Calculated properties

cubic Cu (copper) (Fm-3m), C-O interstitial pair, separated by 3.75 Å, 1 host atom adjacent to both, 6 Cu around C, 6 Cu around O, 108-site supercell by PBEsol on rescaled r²SCAN geometries (remark: not checked against measurements) → binding energy (positive if they attract) 0.100 eV